First-principles data

compound & symmetry & case & theory & remark & E_surf [J m-2] \\
\hline
Ba2AgSbO6 & I4/m & (100) surface, 8.4 Å film & DFT (r2SCAN) & - & 1.09 \\
Ir₂SiZr & Cmcm & (001) slab, 6.9 Å thick & DFT (r2SCAN) & - & 2.91 \\
SrIrBN & P4/nmm & (100) surface, 13.1 Å film & r2SCAN+SOC & doubtful: it includes the strain energy of another functional's geometry & 1.63 \\
In4GaP4Sb & Imm2 & (100) surface, 8.4 Å film & hybrid DFT (HSE06) & doubtful: it includes the strain energy of another functional's geometry & 0.57 \\
NiZn₃Zr₄ & P4/mmm & (110) slab, 9.2 Å thick & DFT (r2SCAN) & - & 1.73 \\
Cu₄Ni₃ & C2/m & (001) slab, 10.4 Å thick & EAM (force field) & - & 1.77 \\
Br₃K₂Tl & Immm & (010) slab, 6.5 Å thick & hybrid DFT (HSE06) & - & 0.09 \\
F₆PdZn & R-3 & (11-20) slab, 10.0 Å thick & r2SCAN+D3(BJ) & - & 0.90 \\
Fe3Pt4Ni2 & C2/m & (100) surface, 3.9 Å film & EAM (force field) & - & 2.71 \\
Pd₇Sc₃ & C2/m & (100) slab, 7.0 Å thick & WC & doubtful: it includes the strain energy of another functional's geometry & 1.69 \\
Al₅CuPtSr & Imm2 & (010) slab, 7.3 Å thick & BEEF-vdW & doubtful: it includes the strain energy of another functional's geometry & 1.22 \\
AlCu₄ & P-3m1 & (0001) slab, 20.3 Å thick & vdW-DF3-opt1 & doubtful: it includes the strain energy of another functional's geometry & 1.71 \\